Simulation summary

NiFeF6 in P4/m by r²SCAN+U => calculated density 3.64 g/cm^3, energy above the convex hull of competing phases 54 meV/atom, N(E_F) 0.16 per eV per atom
Y3AlC3 in Pmma by r²SCAN+rVV10 => calculated density 4.39 g/cm^3, energy above the convex hull of competing phases -10 meV/atom, E_coh 6.23 eV/atom, N(E_F) 0.29 per eV per atom
Pb7Br3Cl11 in Pm by r²SCAN+rVV10 => calculated density 5.99 g/cm^3, E_coh 3.28 eV/atom
K2MgP2 in P-42_1m by r²SCAN+rVV10 => calculated density 2.20 g/cm^3, energy above the convex hull of competing phases 201 meV/atom, E_coh 2.66 eV/atom
Na2Fe3F8 in R-3m by r²SCAN+U => calculated density 3.43 g/cm^3
Y3Mg3Ga2Si in P-62m by r2SCAN => calculated density 4.19 g/cm^3, energy above the convex hull of competing phases 66 meV/atom, E_coh 3.63 eV/atom, N(E_F) 0.61 per eV per atom
manganese orthosilicate in Pnma by r2SCAN => calculated density 4.17 g/cm^3, energy above the convex hull of competing phases -14 meV/atom, E_coh 5.63 eV/atom [experiment: density = 4.1 g/cm³ (tephroite, mineral specific gravity)]
Al2SiO5 in P-1 by r2SCAN => calculated density 3.66 g/cm^3, energy above the convex hull of competing phases 104 meV/atom, E_coh 6.36 eV/atom [experiment: Al2SiO5 (β): density = 3.25 g/cm³]
PrIr2B2 in Fddd by PBE => calculated density 11.87 g/cm^3, N(E_F) 0.44 per eV per atom
Ho2Ir7 in R-3m by PBE => calculated density 17.54 g/cm^3, energy above the convex hull of competing phases 51 meV/atom, N(E_F) 0.89 per eV per atom
Cs5Cd2Tl10 in C2/m by r2SCAN => calculated density 7.19 g/cm^3, energy above the convex hull of competing phases 10 meV/atom, E_coh 1.73 eV/atom, N(E_F) 0.19 per eV per atom
Cs2CaH4 in I4/mmm by PBE => calculated density 3.09 g/cm^3, energy above the convex hull of competing phases -4 meV/atom, E_coh 2.11 eV/atom
Mn(NH3)H2 in C2/m by r²SCAN+rVV10 => calculated density 1.70 g/cm^3, energy above the convex hull of competing phases 68 meV/atom, E_coh 3.02 eV/atom
Er2MgSe4 in Fd-3m by PBE => calculated density 5.73 g/cm^3, energy above the convex hull of competing phases 6 meV/atom
Rb2AgSb in Cmcm by r2SCAN => calculated density 4.37 g/cm^3, energy above the convex hull of competing phases -25 meV/atom, E_coh 2.21 eV/atom
CuGaI4 in P-42c by r²SCAN+rVV10 => calculated density 5.05 g/cm^3, energy above the convex hull of competing phases -18 meV/atom, E_coh 2.62 eV/atom
CaZnNH in P3m1 by r2SCAN => calculated density 3.94 g/cm^3, E_coh 3.25 eV/atom
SrSi2 in P63/mmc by r2SCAN => calculated density 3.44 g/cm^3, energy above the convex hull of competing phases 38 meV/atom, E_coh 4.10 eV/atom, N(E_F) 0.28 per eV per atom [experiment: SrSi2 (cubic, P4332): density = 3.35 g/cm³]
Si3H2 in Pmna by PBE => calculated density 1.53 g/cm^3, energy above the convex hull of competing phases 16 meV/atom, E_coh 3.63 eV/atom
BaAu2SnS5 in C222_1 by r2SCAN => calculated density 6.04 g/cm^3, energy above the convex hull of competing phases 44 meV/atom, E_coh 3.75 eV/atom
LiIr3 in P6_3/mmc by r2SCAN => calculated density 17.97 g/cm^3, E_coh 5.71 eV/atom, N(E_F) 0.90 per eV per atom
brucite-type nickel hydroxide by r2SCAN => calculated density 4.01 g/cm^3, energy above the convex hull of competing phases -3 meV/atom, E_coh 4.10 eV/atom [experiment: density = 3850 kg/m³ (β)]
NeV2S4 in C2/m by r2SCAN => calculated density 2.55 g/cm^3, energy above the convex hull of competing phases 42 meV/atom, E_coh 3.89 eV/atom
Ni2TeO6 in P-31m by r²SCAN+rVV10 => calculated density 6.56 g/cm^3, energy above the convex hull of competing phases 87 meV/atom, E_coh 4.30 eV/atom, N(E_F) 0.28 per eV per atom